Computed values

Compound	System	Functional	Remark	Electronic reaction energy [eV]	Reaction free energy with each gas at 1 bar (200 °C) [eV]	Reaction free energy with each gas at 1 bar (300 °C) [eV]	Reaction free energy with each gas at 1 bar (400 °C) [eV]
reaction MoOCl3(g) + 3/2 HCHO(g) → Mo(s) + CO2(g) + 1/2 CO(g) + 3 HCl(g)	-	rev-vdW-DF2	this method missed its lab check, putting depositions too far uphill	0.27	-0.87	-1.07	-1.27
reaction Ru(PhEt)(chd)(g) → Ru(s) + cyclo[C(CHCH2)CHCHCHCHCH](g) + C6H6(g) + 2 H2(g)	PhEt: ethylbenzene, chd: 1,3-cyclohexadiene	RPBE//rev-vdW-DF2	this method missed its lab check, putting depositions too far uphill	-0.06	-2.60	-3.04	-3.48